* Si2 Ta1 (space group Cmcm): DFT (LDA) (remark: doubtful: it includes the strain energy of another functional's geometry) energy relative to the Fddd structure 182.2 meV/atom